Simulation summary

Formula; System; Theory; Quadrupole coupling eQVzz/h of ²⁵Mg [MHz]; Net spin on the atom (in its Voronoi cell) [electrons]
MgO; Hg-on-Mg substitution, charge +2, spin 1, about Oh symmetry, nucleus: Mg with 6 O at 2.03 to 2.13 Å, 4.29 Å from the atom with the most spin, mean of 6 alike; r2SCAN on HSE06 geometries; 1.84; 0.007